Simulation summary

Q: What does DFT-LDA give for Mg2NiSO3 (Amm2, no. 38) (remark: doubtful: the cell and its end members may not have kept one structure)?
A: The excess enthalpy over a mechanical mixture of Cmmm Mg2NiO4 and Cmmm Mg2NiS4 is -46.91 meV/atom.